rev-vdW-DF2 run on CHCHO adsorbed on the Rh (211) facet finished: minimum adsorbate–surface C–Rh distance = 2.06 Å, minimum adsorbate–surface O–Rh distance = 2.09 Å, d_max(C-H) within the adsorbate = 1.11 Å, C-C bond length of the adsorbed species = 1.42 Å, d(C–O) in the adsorbate = 1.27 Å
HISS + transition-state theory with a kT/h prefactor run on dangling bond on an N atom bonded to two Si, near the Si₄O₅N₂–Si(001) interface, 4.6 Å into the amorphous Si4O5N2 from interface 2, total charge 0, reaction: N-H + H′2 → N-H′ + HH′ (remark: one path at one site in one model; not checked against measurements) finished: zero-point-corrected log10 of the reverse reaction rate in s⁻¹ at 125 °C = -29.0, zero-point-corrected log10 of the reverse reaction rate in s⁻¹ at 400 °C = -11.6
DD-PBE0 on HSE06 geometries run on wurtzite ZnO [P63mc], F on O's site next to N on O's site, charge +1, spin 1/2, about Cs symmetry, nucleus: Zn with 3 O at 1.95 to 1.97 Å and 1 N at 2.03 Å, 2.03 Å from the atom with the most spin, mean of 2 alike finished: eQV_zz/h (⁶⁷Zn) = 14.0 MHz, Voronoi spin population of the atom = 0.054 electrons
RPBE ΔSCF on r2SCAN+rVV10 geometries run on bare RuAl(110) surface, C atom (bonded to 3 H and N; one of 2 alike) of intact adsorbed SiH3(NMe2), surface concentration Γ = 1.00 nm⁻² (remark: its lab check passed, but had no case like this; at best metastable, as a reacted form is lower) finished: binding energy of the C 1s photoemission line (zero at the Fermi level, calibrated using one measured line) = 285.78 eV
r2SCAN+rVV10 run on clean Cu(111) surface, reaction HfCp(NMe2)3 → C11H22HfN3* + H* (by C-H scission; HfCp(NMe2)3 = (cyclopentadienyl)tris(dimethylamido)hafnium) at a full inhibitor layer of benzenethiol (bound by PhSH → C6H5S* + ½ H2; 5.4 per nm²), slab cell with a surface area of 1.48 nm² (remark: not checked against measurements; a surface atom is drawn up, over an unknown barrier; from a constrained structure, not a true saddle; its electronic state is in doubt) finished: TS energy relative to separated reactants = 3.28 eV, activation barrier relative to the adsorbed state = 3.93 eV, shift of the transition-state energy by the inhibitor, inhibited less uninhibited surface, each at its best site = 3.92 eV
HSE06 on r2SCAN geometries run on a-InGaZnO (In:Ga:Zn = 10:1:1), O atom (bonded to 4 In; 3.00 Å from the defect) at an O vacancy holding one H (charge +1; as H on metal; the missing O was bonded to 4 In; nearest metals In at 2.1 Å, In at 2.2 Å, In at 2.3 Å, In at 2.6 Å and In at 3.5 Å) (remark: such values missed their lab check; a learned potential made the glass) finished: C_Q(¹⁷O) = 1.60 MHz
PBEsol run on ε-CoSi, Cd substitutional on Co (CdCo) (remark: not checked against measurements) finished: algebraically smallest eigenvalue of Pij, the elastic dipole tensor (positive if the crystal expands) = 15.9 eV, middle principal value of the elastic dipole tensor Pij (positive = expands the crystal) = 15.9 eV, P1 (elastic dipole principal values ordered P1 ≥ P2 ≥ P3, positive for dilatation of the crystal) = 20.7 eV
r2SCAN+rVV10//rev-vdW-DF2 run on reaction Sc(Me-amd)Cp2* → Sc(cyclo[CCHCHCHCH])(Me-amd)(Cp)* + H* on Al/Sc-terminated Al3Sc(111), Me-amd: N,N'-dimethylacetamidinate (remark: this method puts whole depositions too far uphill) finished: surface reaction energy ΔE, each adsorbate in its own cell = -1.16 eV
r2SCAN+rVV10 run on initially bare Ru(0001), after adsorbing 23.8 H per nm², 0.76 nm² cell finished: Q_Bader (mean, before modification) of surface Ru that ends up bonded to 3 added H = -0.06 e, q_Ru from Bader analysis, averaged over surface Ru with 3 bonded added H, after modification = 0.21 e, initial mean bond distance to back-bonded Ru neighbors, intact bonds, for surface Ru that takes up 3 added H = 2.656 Å, post-modification average Ru–Ru back-bond distance (unbroken bonds) at surface Ru sites with 3 added H = 2.660 Å
B2GP-PLYP-D3(BJ)//ωB97X-D3(BJ) run on gas-phase dissociative electron attachment e⁻ + Al(O)Me → AlO + CH3⁻ (remark: not checked against measurements) finished: thermochemical reaction threshold ΔE(0 K) = 3.27 eV
PBEsol + Boltzmann transport with a constant mean free path run on La₂Ni₂In [#127], r2SCAN-relaxed structure (remark: not checked against measurements) finished: Δρ⊥/ρ0 (orbital, averaged over three axes, Bλ = 100 T·nm) = 3.5 %, Δρ⊥/ρ0 (orbital, averaged over three axes, Bλ = 1000 T·nm) = 69 %, orbital LMR at B × MFP = 100 T nm (mean of three axes) = 1.8 %, orbital LMR at B × MFP = 1000 T nm (mean of three axes) = 26 %
HSE06 on r2SCAN geometries run on non-crystalline InGaZnO₄ formed by cooling at 270 kelvin per picosecond, O atom (bonded to 3 In and 1 Ga; 2.92 Å from the defect) at an O vacancy holding two H (charge 0; as two H on metals; the missing O was bonded to 2 In, 1 Ga and 1 Zn; nearest metals Ga at 1.8 Å, In at 2.2 Å, In at 2.3 Å, Zn at 2.3 Å and In at 3.6 Å) (remark: such values missed their lab check; a learned potential made the glass) finished: C_Q(¹⁷O) = 1.93 MHz